| formula | symmetry | system | functional | work function [eV] |
|---|---|---|---|---|
| YPd3S4 (yttrium palladium sulfide) | Pm-3n | (211) surface plane | r2SCAN+rVV10 | 5.04 |